According to hybrid DFT (HSE06), TiCoF6 [R-3, no. 148] has a calculated energy gap of 3.94 eV.
According to DFT (r2SCAN), DyPtP [P-6m2] has a plasma frequency ω_p of 4.27 eV, a root-mean-square Fermi velocity of 6.03 ×10⁵ m/s, a ρ_0λ product of 17.7 ×10⁻¹⁶ Ω m², a minimum plasma frequency of 4.26 eV, a Drude plasma energy (maximum over directions) of 4.27 eV and a ρλ along the most favorable axis of 15.4 ×10⁻¹⁶ Ω m².
According to DFT (r2SCAN), Ag3Sb3O14P2 [P2_1/c, no. 14] has a calculated energy gap of 1.19 eV.
According to DFT (r2SCAN), Ca2Ni2Zn [Immm] has a plasma frequency ω_p of 4.60 eV, a root-mean-square Fermi velocity of 5.45 ×10⁵ m/s, a ρ_0λ product of 13.3 ×10⁻¹⁶ Ω m², a minimum plasma frequency of 3.97 eV, a Drude plasma energy (maximum over directions) of 5.25 eV and a ρλ along the most favorable axis of 10.3 ×10⁻¹⁶ Ω m².
According to hybrid DFT (HSE06), Np3HgRb3S8 [C2/m, no. 12] has a calculated energy gap of 0.00 eV.
At the DFT (r2SCAN) level, RuFeMg2Ge2 [Ibam, no. 72] shows a net magnetization of 0.00 μ_B/atom.
According to DFT (r2SCAN), Ir3WTi4 [P4/mmm, no. 123] has an optical dielectric constant (real part, 633 nm) of 0.96 and a dielectric loss factor ε″ at 633 nm wavelength of 24.
According to r2SCAN+rVV10, C6H7BrClN [P-1, no. 2] has a NN H–N separation of 1.03 Å, a NN C–H separation of 1.08 Å, a first-neighbor distance r(C–C) of 1.38 Å, a NN C–Cl separation of 1.73 Å and a NN H–Br separation of 2.26 Å.